Simulation summary

r2SCAN run on Li3 Nb1 O4 (10-1) (P2/c), top layer Li3 Nb1 O4, then Li3 Nb1 O4, from the bulk band edges finished: electron affinity χ = 2.50 eV
HSE06 run on MgO (Fm-3m), Ga on Mg's site next to Li on Mg's site finished: net spin magnetic moment ms at defect charge +1 = 1 μ_B, net spin magnetic moment ms at defect charge 0 = 0 μ_B, net spin magnetic moment ms at defect charge -2 = 0 μ_B
HSE06 run on Hf1 O4 Zr1 (Pc), Y–Y complex (Y_Hf–Y_Hf), ordered alloy phase (remark: the host may rearrange around Y_Hf–Y_Hf(+2); shallow levels aren't counted) finished: most positive stable net charge = 2 e
r²SCAN+rVV10 with HSE06 band edges run on CuC3NH4I (P-1), O at the N position (O_N), in equilibrium with the competing phases the host would decompose into (remark: further charges may be stable) finished: E_form (EF at midgap) = 1.39 eV
r²SCAN with HSE06 band edges run on Dy₃CuGeSe₇ (P6₃), Cu-on-Dy antisite defect (remark: further charges may be stable) finished: number of unpaired spins in the 0 charge state (4f electrons not counted) = 0.00, number of unpaired spins in the -1 charge state (4f electrons not counted) = 1, number of unpaired spins in the -2 charge state (4f electrons not counted) = 0.00
r2SCAN run on Ag2 Be1 S4 Sn1 (001) (I-42m), top layer half a plane of Ag, then 2 S, from the bulk band edges finished: VBM depth below vacuum = 4.82 eV
r2SCAN run on O7 Si2 Sr1 Zr1 (100) (P21/c), top layer O, then O and Si finished: calculated band gap energy at the crystal face = 4.49 eV
r2SCAN run on F1 O7 Sb3 (110) (Cmmm), top layer half a plane of F, then O finished: direction-averaged surface stress (tensile positive) = 1.1 N/m
r2SCAN run on B2 Hf1 O6 Sr1 (10-14) (R-3), top layer O, then O and SrHfB2O2 finished: O surface-atom displacement along the outward normal, referenced to the slab center = -0.32 Å
HSE06 run on hexagonal BN (P63/mmc), P interstitial migration, 1- charge state finished: Em in the (0 0 1) plane = 0.58 eV
r²SCAN+rVV10 run on Al2 Ba1 Se4 (001) (Cccm), top layer half a plane of Ba, then Se finished: unoccupied surface-state depth (Ec − Ess) = 0.30 eV, direction-averaged surface stress (tensile positive) = -0.1 N/m
r²SCAN+rVV10 run on vacancy-ordered double perovskite Cs2HfI6 (331), top layer 2 I (out of CsI3), then CsI (out of CsI3) and Hf, from the bulk band edges finished: electron affinity χ = 3.66 eV
HSE06 run on A-La2O3, H–H complex (H_i–H_i) finished: binding energy of the complex (energy released on pairing) for H_i[1+] + H_i[1+] → (H_i–H_i)[2+] = 0.19 eV, binding energy of the complex (energy released on pairing) for H_i[1-] + H_i[1+] → (H_i–H_i)[0] = 0.50 eV, binding energy of the complex (energy released on pairing) for H_i[1-] + H_i[1-] → (H_i–H_i)[2-] = -0.11 eV
r²SCAN with HSE06 band edges run on Cu2 Hg1 Se4 Si1 (Pmn21), Mg at the Cu position (Mg_Cu), in the growth limit that most favours this defect finished: E_form (EF at midgap) = 0.44 eV
r²SCAN with HSE06 band edges run on Ga7 N8 Sc1 (Cm), Zr at the Sc position (Zr_Sc) finished: (1+/0) charge transition level above the VBM = 3.36 eV, (1+/0) charge transition level below the CBM = 0.03 eV
r2SCAN run on Bi1 O6 Sb1 Ti1 (10-10) (P-31c), top layer half a plane of Bi2O4, then TiSb finished: calculated band gap energy at the crystal face = 2.07 eV